First-principles data

compound & space group & case & method & remark & result \\
\hline
Al$_3$AuO$_6$ & P$\bar{1}$ & pressurized to 2 GPa & PBEsol & - & hole effective mass (harmonic mean over directions) 2.065 mₑ; median optical transition energy 6.639 eV \\
ScGeSbTe$_4$ & R3m & - & rev-vdW-DF2 & - & DOS within ~0.2 eV of E$_F$ 0.120 states/eV per atom \\
CsInAs & C2/m & - & TM & doubtful & hole effective mass (harmonic mean over directions) 1.257 mₑ \\
TiNbSb & Pnma & - & r²SCAN & - & B$_0$ 135 GPa \\